Simulation summary

- hexagonal Ti4PbC3 (space group P6_3/mmc): DFT-r2SCAN D_calc 7.06 g/cc, decomposition energy (negative if stable) 9 meV per atom, energy of cohesion 6.40 eV/atom, N(EF) 0.32 per eV per atom
- tetragonal TiCo4Al3 (space group I4/mmm): DFT-r2SCAN largest atomic magnetic moment 0.85 μ_B, net magnetization 0.00 T, absolute value of the spin polarization at EF 0.00 %, energy by which FM order is favored over the best competing order -33 meV per magnetic atom
- Zr2V2C3 (space group C2/m): anisotropic Eliashberg theory in r2SCAN anisotropic Migdal–Eliashberg critical temperature Tc calculated with r²SCAN 0.7 K
- NaCl-type calcium telluride: PBE0 formation enthalpy -1.87 eV/atom [expt.: formation enthalpy = -263.6 kJ/mol (B1, 298.15 K)]
- Ca2ZnP2 (space group Cmc21): r2SCAN+rVV10 mean atomic volume 21.7 Å^3/atom
- orthorhombic BaCuScTe3 (space group Cmcm): r2SCAN+rVV10 mean atomic volume 29.0 Å^3/atom
- monoclinic Cu2HgSnSeS3 (space group Cm): HSE06+D3 computed VBM–CBM gap 0.78 eV
- Ca3AgSn3 (space group C2/m): DFT-r2SCAN mean atomic volume 28.0 Å^3/atom
- rhombohedral MgIn2N2 (space group R-3m): Boltzmann equation in r2SCAN relative coherence contribution to the lattice thermal conductivity at room temperature (BTE, r2SCAN) 1.70 %, anisotropy factor κ_lat(max)/κ_lat(min) at room temperature from the BTE with the r2SCAN meta-GGA 1.07, lattice thermal conductivity along the least conductive direction at room temperature (BTE, r2SCAN) 9.24 W/mK, average frequency-normalised phonon linewidth at room temperature (Boltzmann transport, r2SCAN) 2.78 %, directionally averaged lattice contribution to the thermal conductivity at room temperature (DFT, r2SCAN) 9.7 W/mK
- orthorhombic Rb2WO4 (rubidium tungstate) (space group Pnma): r2SCANh high-frequency relative permittivity 2.48, frequency of the lowest Γ-point optical mode -46 cm^-1, maximum phonon frequency ω_max at Γ (with NAC) 963 cm^-1
- cubic boron arsenide (space group F-43m): DFT-r2SCAN formation enthalpy -0.10 eV/atom
- tetragonal NbO(AsO4) (space group P4/n): r2SCAN+rVV10 formation enthalpy -2.16 eV/atom
- tetragonal Zr3SiO8 (space group I-42m): MPB, on r2SCAN with the gap of HSE06 min. wavelength for anomalous dispersion (negative β2) in a waveguide 526 nm
- rock-salt PbSe (space group Fm-3m): r2SCAN+rVV10 compression modulus 54 GPa [expt.: bulk modulus = 50 GPa]
- orthorhombic SrZn2O3 (space group Immm): Boltzmann equation in r2SCAN wave-like tunneling fraction of the lattice thermal conductivity at room temperature calculated with r2SCAN 9.79 %, anisotropy factor κ_lat(max)/κ_lat(min) at room temperature from the BTE with the r2SCAN meta-GGA 1.21, lattice thermal conductivity along the least conductive direction at room temperature (BTE, r2SCAN) 4.09 W/mK, average frequency-normalised phonon broadening at room temperature at the r2SCAN level 5.0 %, directionally averaged lattice thermal conductivity κL at room temperature from the r2SCAN phonon BTE 4.52 W/mK
- rhombohedral CdAlSbS (space group R3m): r2SCAN+rVV10 formation enthalpy -0.56 eV/atom
- orthorhombic SnVO4 (space group Cmmm): r2SCAN+U, with HSE06's ε∞ maximum phonon frequency ω_max at Γ (with NAC) 854 cm^-1, maximum refractive index n over all polarization directions 2.43
- L12 LiAu3, (110) surface: DFT-r2SCAN work function Φ 4.24 eV
- trigonal Pb2Se3 (space group P-3m1), (01-13) surface: r2SCAN+rVV10 γ_surf 0.24 J/m²
- monoclinic CuV2Te4 (space group C2/m), (001) surface: DFT-r2SCAN work function Φ 4.89 eV
- LaMnGaO5 (space group Pbam), temperature: 300, mass of: La, mass: 209.0: Boltzmann equation in r2SCAN+U, with La's mass set to 209 average frequency-normalised phonon broadening at room temperature from Boltzmann transport in r2SCAN+U with a modified mass for one element 1.28 %, interband tunnelling share of the lattice thermal conductivity at room temperature (Boltzmann equation, r²SCAN+U, modified mass for one element) 3.57 %, τ_4ph⁻¹/τ_tot⁻¹ of heat-carrying modes (300 K, BTE, r²SCAN+U, modified mass for one element) 2.6 %, phonon mean free path at 50% cumulative lattice thermal conductivity at room temperature (BTE, r2SCAN+U, one element's mass changed) 133.8 nm
- orthorhombic Fe5Co6Ge (space group Immm): DFT-r2SCAN width of the spectral range with hyperbolic behavior 0.00 eV, C* (CIE L*C*h) 2, L* colour parameter 78.7, CIELAB a* 0.00, colour coordinate b* 2, smallest principal value of ħω_p 4.64 eV
- monoclinic Mg(ClO4)2 (magnesium perchlorate) (space group P2_1/c): DFT-HSE06 computed Eg^dir 8.01 eV
- InSbSe (space group Pnma), temperature: 600, bands: hse06, carriers: holes, doping: 19: perturbation theory (r2SCAN) high-frequency dielectric constant used as input to AMSET 9.4
- tetragonal ThTiO4 (space group I4_1/a), (001) surface: DFT-r2SCAN γ_surf 1.06 J/m²
- hexagonal MgAuGa (space group P-62m): r2SCAN+rVV10 modulus of elasticity in shear 37 GPa, Young's modulus E 98 GPa
- rhombohedral RbGa7 (space group R-3m): DFT-r2SCAN lowest principal resistivity ρ_min at room temperature (phonon scattering only) 77.49 micro-ohm cm
- Pd5AlP (space group P4/mmm): DFT-r2SCAN computed VBM–CBM gap 0.00 eV
- delta-AuSn: DFT-r2SCAN compression modulus 86 GPa
- Hf4ZrN4 (space group I4/m): DFT-r2SCAN D_calc 12.24 g/cc, decomposition energy (negative if stable) 46 meV per atom, energy of cohesion 7.31 eV/atom, N(EF) 0.42 per eV per atom
- rhombohedral Ba3La4O9 (space group R3): DFT-HSE06 computed Eg^dir 4.40 eV, computed band gap in the presence of spin-orbit coupling 4.35 eV, D_calc 5.87 g/cc, decomposition energy (negative if stable) 47 meV per atom
- orthorhombic Ca3Au (space group Pnma): r2SCAN+rVV10 D_calc 4.06 g/cc, decomposition energy (negative if stable) 2 meV per atom, energy of cohesion 3.09 eV/atom, N(EF) 0.88 per eV per atom